Computed values

Task: estimate the r2SCAN+SOC result for LaTe₂ (Pma2, no. 28) (relaxed using the r2SCAN functional, b the shortest axis and c the longest) (remark: without dispersion, so weakly bound layers or chains may lie too far apart; its Fermi surface is small, so slight doping could change this greatly).
Answer: areal ballistic conductance for transport normal to the (001) plane 0.00456 ×10¹⁵ S/m², areal ballistic conductance for transport normal to the (100) plane 0.0253 ×10¹⁵ S/m², areal ballistic conductance for transport normal to the (010) plane 0.0187 ×10¹⁵ S/m², areal ballistic conductance for transport normal to the (110) plane 0.0182 ×10¹⁵ S/m², areal ballistic conductance for transport normal to the (101) plane 0.0189 ×10¹⁵ S/m² and areal ballistic conductance for transport normal to the (011) plane 0.0171 ×10¹⁵ S/m²

Task: estimate the RPBE//r2SCAN+rVV10 result for the reaction AcOH → OAc* + H* (by O-H scission; AcOH = acetic acid) on bare Ru(0001) (1.01 nm² cell) (remark: not checked against measurements).
Answer: energy change from isolated reactants to adsorbed products, surface annealed -0.97 eV